| Crystal | Space group | Case | Functional | Result |
|---|---|---|---|---|
| MgZnSiO4 | C2/m | uniaxially strained by -3% along [010], zero transverse strain | r²SCAN | avg. NN distance rNN 1.758 Å; minimum first-shell distance around O 1.611 Å; longest O–neighbour distance in the first coordination sphere 1.655 Å |
| Hg3Se2Te | P3m1 | on the lattice of Cd3Se2Te | r²SCAN | avg. NN distance rNN 2.684 Å; mean distance between the mercury site and the 4 closest atoms 2.719 Å |
| NaLaZr2O6 | Amm2 | in the NaLaTi2O6 lattice | PBEsol | avg. NN distance rNN 2.044 Å; mean distance between the zirconium site and the 6 closest atoms 1.977 Å |
| Ta5NbN6 | Cm | uniaxially strained by +3% along [100], zero transverse strain | PBEsol | avg. NN distance rNN 2.091 Å; minimum first-shell distance around Nb 2.178 Å; longest Nb–neighbour distance in the first coordination sphere 2.199 Å |